Simulation summary

| Compound | Space group | Method | Mean ε2 over 800–2500 nm (interband only, no Drude term) |
|---|---|---|---|
| La₂Ni₄AuAs₃ | P4̄m2, #115 | r2SCAN | 27 |
| BaPtCuAl5 | Imm2 | r2SCAN | 29 |